Calculated properties

Calculations on a surface Hf atom (bonded to 6 O, and to N of the adsorbate; 1.8 Å below the adsorbate-free surface's top heavy atom; one of 2 alike) beside reacted Zr(NMe2)4 (split into C6H18N3Zr (on Hf and O) and C2H7N (with H from the slab, with no bond to the surface)) on hydroxylated monoclinic HfO2(-111), with 2.3 terminal OH and 2.3 bridging OH per nm² (coverage 0.76 per nm²) with r2SCAN ΔSCF on r2SCAN+rVV10 geometries (remark: its lab check passed, but had no case like this; its calibration, in a metal, may not carry over; other products may be lower; less sure for a transition metal in a compound) yield a core-level Hf 4f7/2 binding energy (from the vacuum level of the adsorbate-free surface, calibrated to one measured line) of 21.28 eV.